Compound; System; Theory; Remark; Result
polar orthorhombic (Pca21) Hf0.5Zr0.5O2 with Mg on 3.12% of the cation sites and compensating vacancies on 1.56% of the O sites; stress-free, one quasi-random Zr16Hf15MgO63 cell, single domain, axis 1 the long one and 3 along the polarization as counted from fluorite; r²SCAN; not checked against measurements; "piezoelectric charge coefficient (d33) -1.4 pm/V; piezoelectric charge coefficient (d31) -3.6 pm/V; piezoelectric charge coefficient (d32) -2.5 pm/V; piezoelectric charge coefficient (d15) -3.6 pm/V; piezoelectric charge coefficient (d24) 7.9 pm/V; clamped-film piezoelectric coefficient d33,f along c -3.11 pm/V"
wurtzite GaN with Zn on 8.33% of the cation sites and Hf on 8.33% of the cation sites; stress-free, one quasi-random Ga40Zn4Hf4N48 cell, single domain; PBEsol; the same calculation in r2SCAN+rVV10 missed its lab check; "piezoelectric charge coefficient (d33) 5.1 pm/V; piezoelectric charge coefficient (d31) -2.3 pm/V; piezoelectric charge coefficient (d15) -3.4 pm/V; clamped-film piezoelectric coefficient d33,f along c 3.63 pm/V"
La,Ta-codoped polar orthorhombic HfO2 (Pca2₁) with 6.25% La and 6.25% Ta on the cation sites; stress-free, one quasi-random Hf28La2Ta2O64 cell, single domain, axis 1 the long one and 3 along the polarization as counted from fluorite; r2SCAN+rVV10; not checked against measurements; "piezoelectric charge coefficient (d33) -2.7 pm/V; piezoelectric charge coefficient (d31) -3.5 pm/V; piezoelectric charge coefficient (d32) -1.4 pm/V; piezoelectric charge coefficient (d15) -2.8 pm/V; piezoelectric charge coefficient (d24) 7.3 pm/V; clamped-film piezoelectric coefficient d33,f along c -4.27 pm/V"
wurtzite GaN alloyed with Zn and Ge at 16.7% and 16.7% of the cation sites, respectively; stress-free, one quasi-random Ga32Zn8Ge8N48 cell, single domain; LDA; the same calculation in r2SCAN+rVV10 missed its lab check; "piezoelectric charge coefficient (d33) 2.7 pm/V; piezoelectric charge coefficient (d31) -1.5 pm/V; piezoelectric charge coefficient (d15) -3.4 pm/V; clamped-film piezoelectric coefficient d33,f along c 1.93 pm/V"
Pca2₁ HfO2 with Si on 12.5% of cation sites, the dopants filling neighbouring cation planes one after another along a; stress-free, Hf28Si4O64 cell, single domain, axis 1 the long one and 3 along the polarization as counted from fluorite; LDA; not checked against measurements; "piezoelectric charge coefficient (d33) -2.5 pm/V; piezoelectric charge coefficient (d31) -0.7 pm/V; piezoelectric charge coefficient (d32) -2.0 pm/V; piezoelectric charge coefficient (d15) -1.0 pm/V; piezoelectric charge coefficient (d24) 9.7 pm/V; clamped-film piezoelectric coefficient d33,f along c -3.48 pm/V"
nickel-doped ZrO2 in the polar Pca2_1 phase, Ni on 3.12% of cation sites with compensating V_O on 1.56% of O sites; stress-free, one quasi-random Zr31NiO63 cell, single domain, axis 1 the long one and 3 along the polarization as counted from fluorite; HSE06; not checked against measurements; "piezoelectric charge coefficient (d33) -1.3 pm/V; piezoelectric charge coefficient (d31) -4.1 pm/V; piezoelectric charge coefficient (d32) -2.5 pm/V; piezoelectric charge coefficient (d15) -3.9 pm/V; piezoelectric charge coefficient (d24) 7.4 pm/V; clamped-film piezoelectric coefficient d33,f along c -3.16 pm/V"
Lu,Nb-codoped polar orthorhombic ZrO2 (Pca2₁) with 12.5% Lu and 12.5% Nb on the cation sites; stress-free, one quasi-random Zr24Lu4Nb4O64 cell, single domain, axis 1 the long one and 3 along the polarization as counted from fluorite; PBEsol; not checked against measurements; "piezoelectric charge coefficient (d33) -2.5 pm/V; piezoelectric charge coefficient (d31) -4.1 pm/V; piezoelectric charge coefficient (d32) -2.9 pm/V; piezoelectric charge coefficient (d15) -4.1 pm/V; piezoelectric charge coefficient (d24) 10.9 pm/V; clamped-film piezoelectric coefficient d33,f along c -4.71 pm/V"
wurtzite AlN with In on 12.5% of the cation sites and Y on 12.5% of the cation sites; stress-free, one quasi-random Al36In6Y6N48 cell, single domain; r2SCAN+rVV10; this method missed its lab check; "piezoelectric charge coefficient (d33) 8.9 pm/V; piezoelectric charge coefficient (d31) -3.9 pm/V; piezoelectric charge coefficient (d15) -4.5 pm/V; clamped-film piezoelectric coefficient d33,f along c 5.84 pm/V"
polar orthorhombic (Pca21) ZrO2 with La on 12.5% of the cation sites, Ge on 6.25% of the cation sites and compensating vacancies on 3.12% of the O sites; stress-free, one quasi-random Zr26La4Ge2O62 cell, single domain, axis 1 the long one and 3 along the polarization as counted from fluorite; r2SCAN+rVV10; "not checked against measurements; the polar phase is strongly distorted; a more distorted form of the stress-free polar phase is lower"; "piezoelectric charge coefficient (d33) -1.2 pm/V; piezoelectric charge coefficient (d31) -0.9 pm/V; piezoelectric charge coefficient (d32) -1.5 pm/V; piezoelectric charge coefficient (d15) 2.0 pm/V; piezoelectric charge coefficient (d24) 19.1 pm/V; clamped-film piezoelectric coefficient d33,f along c -2.01 pm/V"
scandium-doped wurtzite AlN (12.5% of cation sites); stress-free, one quasi-random Al42Sc6N48 cell, single domain; r2SCAN+rVV10; -; "piezoelectric charge coefficient (d33) 8.6 pm/V; piezoelectric charge coefficient (d31) -3.4 pm/V; piezoelectric charge coefficient (d15) -2.6 pm/V; clamped-film piezoelectric coefficient d33,f along c 5.96 pm/V"
wurtzite AlN alloyed with Zn and Ti at 12.5% and 12.5% of the cation sites, respectively; stress-free, one quasi-random Al36Zn6Ti6N48 cell, single domain; r²SCAN; the same calculation in r2SCAN+rVV10 missed its lab check; "piezoelectric charge coefficient (d33) 7.8 pm/V; piezoelectric charge coefficient (d31) -3.0 pm/V; piezoelectric charge coefficient (d15) -2.3 pm/V; clamped-film piezoelectric coefficient d33,f along c 5.49 pm/V"
wurtzite Al0.75Sc0.25N alloyed with Zn and Si at 2.08% and 2.08% of the cation sites, respectively; stress-free, one quasi-random Al34Sc12SiZnN48 cell, single domain; LDA; the same calculation in r2SCAN+rVV10 missed its lab check; "piezoelectric charge coefficient (d33) 17.4 pm/V; piezoelectric charge coefficient (d31) -6.5 pm/V; piezoelectric charge coefficient (d15) -3.1 pm/V; clamped-film piezoelectric coefficient d33,f along c 9.96 pm/V"
La,Ta-codoped polar orthorhombic ZrO2 (Pca2₁) with 3.12% La and 3.12% Ta on the cation sites; stress-free, one quasi-random Zr30LaTaO64 cell, single domain, axis 1 the long one and 3 along the polarization as counted from fluorite; r2SCAN+rVV10; not checked against measurements; "piezoelectric charge coefficient (d33) -3.1 pm/V; piezoelectric charge coefficient (d31) -3.4 pm/V; piezoelectric charge coefficient (d32) -2.7 pm/V; piezoelectric charge coefficient (d15) -3.1 pm/V; piezoelectric charge coefficient (d24) 9.0 pm/V; clamped-film piezoelectric coefficient d33,f along c -5.08 pm/V"
polar orthorhombic (Pca21) Hf0.5Zr0.5O2 with La on 6.25% of the cation sites, Ge on 3.12% of the cation sites and compensating vacancies on 1.56% of the O sites; stress-free, one quasi-random Zr15Hf14La2GeO63 cell, single domain, axis 1 the long one and 3 along the polarization as counted from fluorite; PBEsol; not checked against measurements; "piezoelectric charge coefficient (d33) -2.0 pm/V; piezoelectric charge coefficient (d31) -1.8 pm/V; piezoelectric charge coefficient (d32) -2.0 pm/V; piezoelectric charge coefficient (d15) -1.1 pm/V; piezoelectric charge coefficient (d24) 11.1 pm/V; clamped-film piezoelectric coefficient d33,f along c -3.32 pm/V"
wurtzite GaN alloyed with Mg and Mo at 12.5% and 4.17% of the cation sites, respectively; stress-free, one quasi-random Ga40Mg6Mo2N48 cell, single domain; HSE06; the same calculation in r2SCAN+rVV10 missed its lab check; "piezoelectric charge coefficient (d33) 3.7 pm/V; piezoelectric charge coefficient (d31) -1.6 pm/V; piezoelectric charge coefficient (d15) -2.7 pm/V; clamped-film piezoelectric coefficient d33,f along c 2.78 pm/V"
wurtzite AlN with Li on 8.33% of the cation sites and Hf on 16.7% of the cation sites; stress-free, one quasi-random Al36Hf8Li4N48 cell, single domain; r2SCAN+rVV10; this method missed its lab check; "piezoelectric charge coefficient (d33) 16.1 pm/V; piezoelectric charge coefficient (d31) -5.8 pm/V; piezoelectric charge coefficient (d15) -3.9 pm/V; clamped-film piezoelectric coefficient d33,f along c 10.17 pm/V"